First-principles data

BrI (space group Cmcm) by HSE06+D3 -> maximum distance from Br to its first-shell neighbors 2.713 angstrom
KOsOBr4 (space group C2/m), -0.8% uniaxial strain parallel to [001] by r2SCAN+D3(BJ) -> maximum distance from Br to its first-shell neighbors 2.524 angstrom, average transverse strain 0.183 %
Rb2MnBr4 (space group Fmmm), -1% uniaxial strain parallel to [001] by r²SCAN -> maximum distance from Br to its first-shell neighbors 2.673 angstrom, average transverse strain 0.282 %
C26H8Br2F14N2O4 (space group P-1), at 1 GPa by HSE06+D3 -> maximum distance from Br to its first-shell neighbors 1.880 angstrom, (V − V0)/V0 -6.588 %
C3H3BrN2O3 (space group P21/m), at 4 gigapascals by HSE06+D3 -> maximum distance from Br to its first-shell neighbors 1.822 angstrom, (V − V0)/V0 -18.38 %
C7H7BrN2S (space group P-1) by HSE06+D3 -> maximum distance from Br to its first-shell neighbors 1.887 angstrom
Ca4SbBr5 (space group C2/m), +3% uniaxial strain parallel to [010] by HSE06 -> maximum distance from Br to its first-shell neighbors 3.138 angstrom, average transverse strain -0.820 %
C4H5BrClN3 (space group P-1) by r2SCAN+D3(BJ) -> maximum distance from Br to its first-shell neighbors 1.881 angstrom
C10H6Br2AgI4N2 (space group P-1), at 2 gigapascals by r2SCAN+D3(BJ) -> maximum distance from Br to its first-shell neighbors 2.631 angstrom, (V − V0)/V0 -11.47 %
tungsten thiotetrabromide (space group P-1), at 2 gigapascals by HSE06+D3 -> maximum distance from Br to its first-shell neighbors 2.513 angstrom, (V − V0)/V0 -18.67 %
SiH2Br2 (space group C2/c), at 6 GPa by HSE06+D3 -> maximum distance from Br to its first-shell neighbors 2.211 angstrom, (V − V0)/V0 -34.36 %
Sr4As2ClBr (space group P-1), at 1.5 gigapascals by HSE06 -> maximum distance from Br to its first-shell neighbors 3.306 angstrom, (V − V0)/V0 -4.013 %
C7H5Br2NO2 (space group P-1), -1.5% uniaxial strain parallel to [001] by r2SCAN+D3(BJ) -> maximum distance from Br to its first-shell neighbors 1.897 angstrom